Calculated properties

compound; space group; system; experimental value; functional; result
NbSi₄C₅; R3m; -; -; DFT-PBEsol; "crystal density 3.986 g/cm³; ⟨d_NN⟩ 1.910 Å; lattice parameter along the a axis 3.118 Å; unit-cell parameter c 39.39 Å; average Nb-site bond length (4 nearest neighbors) 2.066 Å"
gallium arsenide (GaAs); -; (001) plane strained biaxially by -0.75%; unstrained GaAs (zincblende, F-43m): density = 5.32 g/cm³ (300 K); DFT-PBE; "crystal density 5.106 g/cm³; ⟨d_NN⟩ 2.481 Å; distance from arsenic to the closest atom in its first coordination shell 2.481 Å; distance from As to its farthest first-shell neighbor 2.481 Å; perpendicular strain ε_⊥ along the (001) normal 0.628 %"